Calculated properties

[r²SCAN] Ca2Ni6Cu3Ag (Imm2): volume per atom = 14 Å^3/atom
[r²SCAN] Co2Ni3Pt3Al4 (Pm, No. 6): volume per atom = 13 Å^3/atom
[HSE06] ScBiS3 (R3c, No. 161): volume per atom = 24 Å^3/atom
[rev-vdW-DF2] Bi2S2Se (R-3m, No. 166): volume per atom = 27 Å^3/atom